Calculated properties

When ZrIrCu [Cmcm, no. 63] is calculated with HSE, the near-Fermi-level density of states (DOS, window half-width ≈ 0.2 eV) is 0.466 states/eV per atom. When MoN (molybdenum mononitride) [P63/mmc, no. 194] ([0001] axis strained uniaxially by -0.5%) is calculated with LDA (VWN), the near-Fermi-level density of states (DOS, window half-width ≈ 0.2 eV) is 0.388 states/eV per atom.